adsorbate-free α-quartz SiO2(0001) closed by ≡Si-O-Si≡ bridges, band of the antisymmetric deformation of CH3 bonded to Si (6 modes per cell) at the reacting site after the step SiMe3(NMe2) → SiMe3* + NMe2*, 1.4 nm² surface cell / PBEsol (remark: not checked against measurements; the product may have lower forms) / infrared intensity per cell for polarization perpendicular to the surface: 9.5 km/mol